Computed values

| formula | case | theory | remark | result |
|---|---|---|---|---|
| Al substituting for Si at the (211) twin boundary in C11b WSi2 | one solute atom per 0.85 nm² | r²SCAN | not checked against measurements | fracture-surface segregation energy, lowest over the sites of both surfaces, relative to substitutional solute in bulk WSi2 (negative = attractive) 0.15 eV |
| Ni replacing Si at the coincidence heterointerface of the tetragonal polymorph of WSi2, (110) face, and the Ti-terminated (111) face of TiN | area per solute 0.71 nm², supercell with 4:9 surface cells, rotation angle 0.2°, in-plane strains in TiN of 1.2% and 0.4% | r²SCAN | not checked against measurements; an idealized interface, with no sites tried inside the TiN; the conductor would break within itself first | ΔE_FS of a substitutional solute, bulk WSi2 site to WSi2 fracture surface (negative if bound) -1.08 eV |